formula  symmetry  system  experimental value  theory  remark  result
tetragonal WSiO4  I4_1md, no. 109  -  -  r2SCAN meta-GGA  -  formation energy -2.29 eV per atom
tetragonal ZnAuAgGeTe4  I-4, no. 82  SL with (m, n) = (1, 1)  -  PET-OMat-S (machine-learned potential)  -  formation energy -0.18 eV per atom
Cr2B  I4/mcm  -  -  BLYP  -  density of states within about 0.4 eV of the Fermi energy 0.825 states/eV per atom
SrLi2O2  I41/amd  -  -  rSCAN  -  me* 0.47 m_0
A15 Nb3Sn  Pm-3n  -  band gap 0 eV (A15, a metal, no gap)  HSEsol  -  calculated VBM–CBM gap 0.00 eV
Pd2B  Pnnm  -  -  MACE-MPA-0 (machine-learned potential)  -  bulk modulus B0 186 GPa
cubic Ni-Mn-Bi compound Ni6MnBi  Fm-3m, no. 225  SL with (m, n) = (1, 1)  -  DFT (PBEsol)  -  formation energy 0.08 eV per atom
inverse Heusler Mn2CoGe  F-43m  -  -  DFT (PBEsol)  doubtful: the average over energy may be far from the value at the Fermi level itself, and can even change the other way  spin polarization near the Fermi level 63.08 %
Nb2Fe  I4/mmm  -  -  DFT-LDA  -  atomic volume 14.8 A^3/atom
hexagonal Sn-Au compound SnAu  P6/mmm, no. 191  SL with (m, n) = (1, 1)  -  DFT-LDA  -  density of states within about 0.4 eV of the Fermi energy 0.511 states/eV per atom
NbWIr6  P-6m2  1 + 1 superlattice  -  DFT (PBEsol)  -  density of states within about 0.4 eV of the Fermi energy 0.463 states/eV per atom
orthorhombic La-Cu-Hg-Au compound LaCuHgAu  Amm2, no. 38  SL with (m, n) = (1, 1)  -  HSE06 hybrid DFT  -  density of states within about 0.4 eV of the Fermi energy 0.493 states/eV per atom